According to r²SCAN+rVV10, an otherwise bare amorphous InGaZnO4 slab carrying 12.0 adsorbed HBr per nm² (1.16 nm² surface cell) (remark: a rebuilt layer, which a real surface needn't reach; from a provisional projection; one patch of a glass that a learned potential made) has an ICOHP(Br-Zn), mean for added Br bonded to 1 Zn of -2.14 eV and a ⟨ICOBI⟩(Br–Zn), added Br, CN_Zn = 1 of 0.36.